Calculated properties

compound	functional	remark	result
BeTe(110) contacted by YS	r2SCAN meta-GGA	-	interfacial energy γ -0.14 J/m²
PbZr0.25Sn0.75O3/SrHf0.75Sn0.25O3 on KTaO3(001)	a dielectric-dependent hybrid + spin-orbit coupling	this method failed a lab check: barrier for electrons	barrier height for electrons going from the first layer to the second layer 2.410 eV
film of Rb2Se(111) (Fm-3m) on PbTiO3(100) (P4mm)	r²SCAN+rVV10	-	work of separation 0.52 J/m²; shortest interatomic distance across the interface 2.47 angstrom; interface dipole potential -1.24 eV
Se(10-10) (P3_121) deposited on LiNbO2(0001) (P6_3/mmc)	r²SCAN+rVV10 with HSE06 band edges	-	barrier height for holes going from the film to the substrate -0.78 eV; barrier height for electrons going from the substrate to the film -1.57 eV
In in Cu	r2SCAN meta-GGA	-	sensitivity of stacking-fault energy to solute concentration -5.082 mJ/m² per at.%; stacking fault energy of the pure metal 51.074 mJ/m²; excess volume per solute atom 9.811 Å3
InAs(001) contacted by Ca	r²SCAN with HSE06 band edges	this method failed a lab check: a barrier's change between two contacts on one III–V crystal; this method failed a lab check: a barrier's change between two nitrides or other such compounds on Si or Ge	electron barrier height -0.82 eV; hole barrier height 1.06 eV
amorphous Be0.5Si0.5O1.09N0.27 on Ge	r2SCAN meta-GGA	a learned potential made the glass; this method failed its lab check	density of the dielectric 2.366 g cm⁻³; ion-clamped dielectric constant of the insulator 2.595
crystalline Nb3ZrC4 on top of ZrO2, interfacial oxygen 2 nm⁻²	r²SCAN with HSE06 band edges	a learned potential made the glass; doubtful	hole barrier height 4.142 eV
GaSb(001) contacted by PdSi	r2SCAN meta-GGA	-	interfacial energy γ 0.53 J/m²
C2/c Nb2O5(001) on P-31m CdAs2O6(10-11)	r²SCAN+rVV10	-	work of separation 1.19 J/m²; shortest interatomic distance across the interface 1.83 angstrom; interface dipole potential -0.06 eV
Zr3GeO8(001) (I-42m) deposited on Bi2MgO6(100) (P4_2/mnm)	r²SCAN+rVV10 with HSE06 band edges	-	barrier height for holes going from the film to the substrate 0.22 eV; barrier height for electrons going from the substrate to the film 4.87 eV
AlAs(001) contacted by Mo3Si	r2SCAN meta-GGA	-	interfacial energy γ 1.74 J/m²